gas-phase dissociative ionization e⁻ + Mo(NtBu)2(NMe2) → Mo(NtBu)(NMe2) + NtBu⁺ (rearranged) + 2 e⁻ | ωB97M-V//ωB97X-D3(BJ) (remark: not checked against measurements) | thermochemical threshold energy at 0 K 10.71 eV
zinc-blende BN, (O<sub>N</sub> + O<sub>N</sub>) complex, charge 0, atom: O with 3 B at 1.47 to 1.49 Å, part of the defect | r2SCAN ΔSCF (remark: such values missed their lab check) | core-level O 1s binding-energy shift (relative to O on N's site at charge +1) -2.11 eV | initial-state part of the O 1s shift (relative to O on N's site at charge +1) -2.65 eV | final-state (screening) part of the O 1s shift (relative to O on N's site at charge +1) 0.54 eV
bare Si(100), with buckled dimers (p(2×2)), Cl atom (in Cl2OW; bonded to W; one of 2 alike) of reacted WOCl4 (split into Cl2OW (on Si) and 2 × Cl (on Si)), coverage 0.85 per nm² | r2SCAN+rVV10 (remark: other products may be lower) | bond length Cl-W 2.23 Å | height above the adsorbate-free surface's top heavy atom 3.3 Å
non-crystalline HfO<sub>2</sub> with 6.7 surface OH groups per square nanometer, reaction MoCl5 → MoCl4* + Cl* at a full inhibitor layer of butylphosphonic acid (bound by BuPO3H2 + OH* → PC4H10O3* + H2O; 3.3 per nm²), 1.19 nm² supercell | r2SCAN+rVV10 (remark: not checked against measurements; an unconfirmed saddle; one patch of a glass that a learned potential made) | transition-state energy (relative to the separated reactants) 0.37 eV | activation barrier (from the adsorbed state) 0.95 eV | shift of the transition-state energy by the inhibitor (inhibited less uninhibited surface, each at its best site) 2.95 eV
substitutional Ti on the Rh site at the Σ3 (112)[1-10] symmetric tilt grain boundary of CsCl-type RhAl, solute concentration at the boundary of 1 atom/0.87 nm² | RPBE (remark: not checked against measurements) | segregation energy from a substitutional site in bulk RhAl (negative if bound) (most stable site) -0.64 eV
diamond (C), Pt<sub>C</sub>, defect charge of +2 | r2SCAN + T-matrix (remark: not checked against measurements) | resonant phonon-scattering frequency 4.8 THz
hydroxylated m-ZrO<sub>2</sub>(-111), bridging OH coverage 4.5 nm⁻², reaction [C4H10O3P]H* + MoO2Cl2 → [C4H10O3P]MoO2Cl* + HCl at a full inhibitor layer of butylphosphonic acid (bound by BuPO3H2 + OH* → PC4H10O3* + H2O; 4.5 per nm²), 1.33 nm² supercell | r2SCAN+rVV10 (remark: not checked against measurements; an unconfirmed saddle; the reference layer relaxed to a lower form) | transition-state energy (relative to the separated reactants) 0.24 eV | activation barrier (from the adsorbed state) 0.77 eV
gas-phase reaction InMe2(NEtMe) → InMe2(NHMe) + C2H4 | r2SCAN-D4//PBE0-D3(BJ) (remark: not checked against measurements) | activation enthalpy at 298 K (one step) 247.3 kJ/mol
breakdown of CNC already adsorbed on cobalt (0001) into CN* and adsorbed C | rev-vdW-DF2 (remark: this method missed its lab check) | activation barrier from the adsorbed reactant 0.50 eV
amorphous InGaZnO4 (cooled at 270 K/ps), Ga atom (bonded to 5 O; 3.38 Å from the defect) at interstitial H (charge -1; as H on metal; nearest metals Ga at 1.7 Å, In at 2.0 Å, In at 2.7 Å, Ga at 3.1 Å and Ga at 3.1 Å) | LAK on r2SCAN geometries (remark: such values missed their lab check; a learned potential made the glass; usually not the lowest form at this charge) | quadrupole coupling C_Q of ⁷¹Ga 16.4 MHz
short-circuited Pt(111)/wurtzite Al<sub>0.67</sub>Sc<sub>0.33</sub>N(0001)/Pt(111) capacitor, 8 cation planes thick, ordered alloy with zigzag chains of the rarer cation, fcc Pt strained to fit the film, abrupt single-domain model, with Si in place of all the outermost cations at its top interface, polarized away from the top interface, at the interface that the polarization points toward | r2SCAN+rVV10 (remark: not checked against measurements) | areal density of contacts from the film's Al to the electrode's Pt 7.2 per nm² | shortest length of contacts from the film's Al to the electrode's Pt 2.53 Å | mean length of contacts from the film's Al to the electrode's Pt 2.53 Å | areal density of contacts from the film's Sc to the electrode's Pt 14.5 per nm² | shortest length of contacts from the film's Sc to the electrode's Pt 2.69 Å | mean length of contacts from the film's Sc to the electrode's Pt 3.13 Å
unpassivated germanium (100) in the p(2×2) tilted-dimer structure, Si atom (in Cl2HSi; bonded to H and 2 Cl, and to Ge of the surface) of reacted SiHCl3 (split into Cl2HSi (on Ge) and Cl (on Ge)), 0.78 nm⁻² coverage | PBEsol ΔSCF on r2SCAN+rVV10 geometries (remark: its lab check passed, but had no case like this; other products may be lower) | core-level Si 2p3/2 binding energy (from the vacuum level of the adsorbate-free surface, calibrated to one measured line) 106.34 eV
gas-phase reaction GeH3(CF3) → GeH2 + CHF3 | transition-state theory on r2SCAN-D4//PBE0-D3(BJ) (remark: not checked against measurements) | log10 of the high-pressure rate constant in s⁻¹ (200 °C) -12.0 | log10 of the high-pressure rate constant in s⁻¹ (300 °C) -7.5 | log10 of the high-pressure rate constant in s⁻¹ (400 °C) -4.3
gaseous IrCp(C2Me2)(CO), name: (2-butyne)(carbonyl)(cyclopentadienyl)iridium | PBE0-D3(BJ)//ωB97X-D3(BJ) (remark: not checked against measurements) | vertical ionization energy 7.28 eV | adiabatic ionization energy 6.81 eV | adiabatic electron affinity (the anion is rearranged) 0.25 eV | anion vertical detachment energy (the anion is rearranged) 2.12 eV
NiSi (Pnma), neutral V<sub>Si</sub>, Δμ_Si = 0 relative to the pure element | RPBE on rescaled r2SCAN geometries (remark: not checked against measurements) | formation energy 1.6 eV
B<sub>2</sub>H<sub>6</sub>/RuAl(110) adsorption system with a bare substrate, coverage 1.00 per nm², reacted: split into B2H4 (on Ru) and 2 × H (on Ru), 3 B-H bonds opened | vdW-DF2 (remark: the same calculation in r2SCAN+rVV10 missed its lab check; other products may be lower) | reactive adsorption energy from the gas (negative if exothermic) -1.25 eV
bare TiN(100), ordered monolayer of the phosphonic acid C4H11O3P (R-PO(OH)2 → RPO3H* + ½ H2, R = butyl), 3.74 molecules per nm², 1 per cell | rev-vdW-DF2 (remark: this kind of calculation missed its lab check) | monolayer thickness (from the uncoated surface's top atom to the molecules', not counting H) 6.0 Å
pristine (0001) facet of α-phase Al<sub>2</sub>O<sub>3</sub>, Al atom (bonded to 3 Cl, and to 3 O of the surface) of intact adsorbed AlCl3, 0.73 nm⁻² coverage | r2SCAN ΔSCF on r2SCAN+rVV10 geometries (remark: its lab check passed, but had no case like this) | core-level Al 2p3/2 binding-energy shift (relative to the substrate's own line) 2.00 eV | initial-state part of the Al 2p3/2 shift (relative to the substrate's own line) 2.01 eV | final-state (screening) part of the Al 2p3/2 shift (relative to the substrate's own line) -0.01 eV
amorphous 2:1:2 indium-gallium-zinc oxide, O atom (bonded to 1 In and 2 Zn; to 1 In, 1 Ga and 2 Zn without the defect; 1.59 Å from the defect) at interstitial H (charge -1; as a hydroxyl; nearest metals Zn at 2.4 Å, In at 2.5 Å, Zn at 2.7 Å, Zn at 2.7 Å and In at 2.9 Å) | DFT-r2SCAN (remark: not checked against measurements; a learned potential made the glass; metals trap two of the electrons, and in HSE06 such forms are almost never as stable as charge +1; includes a lasting rearrangement of the glass; without the cell's charged background, about 0.2 eV higher per unit of positive charge; with the core hole its sign may differ) | initial-state O 1s binding-energy shift (relative to its element's mean in the defect-free film) 0.01 eV | initial-state O 1s binding-energy shift (relative to the same atom without the defect) 0.62 eV
the aqueous cleavage of the Si-O bond of Si(OH)3-OSiH3 (a cluster model of SiO2) by HF, 4 further explicit waters, etchant at 1 mol/L, associative path | r2SCAN-D4/SMD//B3LYP-D4 (remark: this method missed its lab check) | Gibbs energy barrier at 25 °C (largest rise from the reactants or any minimum reached first) 48.5 kJ/mol | log10 of the Eyring rate per bond in s⁻¹ (25 °C, 1 mol/L of etchant) 4.3
proton bound to O at the 180° domain wall on (100) in tetragonal BaTiO3, film lattice parameters a and b pinned to SrTiO<sub>3</sub>, defect charge +1, on site (0.5, 0.5, 0) of the non-polar prototype cell, one defect in every 65 Å² of wall plane | LDA on r2SCAN+rVV10 geometries (remark: not checked against measurements; uncorrected for its images' field, which can attract the wall) | binding energy to the wall (positive if they attract) 0.031 eV | size of its energy difference between the two domains 0.000 eV
α-cristobalite SiO2(101) with 4.9 single silanols per nm², reaction O-Hf(C5H5)(NMe2)2* → O-HfH(C5H5)(NMe2)* + MeN=CH2 (β-hydride elimination; following O-H* + HfCp(NMe2)3 → O-Hf(C5H5)(NMe2)2* + HNMe2; the grafted Hf is bonded to one O of the surface), 1.63 nm² cell | r2SCAN+rVV10 (remark: not checked against measurements; a lower path may exist) | activation barrier 2.11 eV | reverse barrier (from the adsorbed products) 0.38 eV | overall barrier (largest rise from any state to a later one, desorption included) 2.43 eV
gaseous SnF2I, name: difluoroiodotin | B2GP-PLYP-D3(BJ)//ωB97X-D3(BJ) (remark: not checked against measurements) | vertical ionization energy 9.67 eV | adiabatic ionization energy 8.93 eV | adiabatic electron affinity 4.03 eV
gas-phase reaction CH3CH2NHCH3 → CH3NH2 + C2H4 | transition-state theory on CCSD(T)//PBE0-D3(BJ) with Lindemann falloff (remark: the same calculation in ωB97M-V missed its lab check on main-group rates) | log10 of the rate constant in s⁻¹ (300 °C, in 100 Pa of N2) -12.3